crystal & symmetry & case & method & result \\
\hline
Pt6AgIn & P4/mmm & Mg substituting for Ag, 1 in 4 & r2SCAN & cell length a 3.998 angstrom; unit-cell edge length c 7.935 angstrom; average of the 12 shortest interatomic distances from the doping site 2.792 angstrom; relative change in volume per atom -0.309 % \\
Co2PtCu5 & Cmmm & Zn substituting for Co (next to 2 Co and 10 Cu), 1 in 8 & r2SCAN & cell length a 5.138 angstrom; lattice parameter b 7.284 angstrom; unit-cell edge length c 5.180 angstrom; average of the 12 shortest interatomic distances from the doping site 2.580 angstrom; relative change in volume per atom 0.501 % \\
Al1 Au4 Pd1 & Amm2 & - & PBEsol & cell length a 4.111 angstrom; lattice parameter b 3.886 angstrom; unit-cell edge length c 12.11 angstrom; crystal density 15.82 g/cm3; ⟨dNN⟩ 2.749 angstrom; minimum nearest-neighbour distance 2.668 angstrom \\
rocksalt InAs & Fm-3m & Al_In defect, 1 in every 16 substituted & PBEsol & cell length a 5.629 angstrom; average of the 6 shortest interatomic distances from the doping site 2.650 angstrom; relative change in volume per atom -1.027 % \\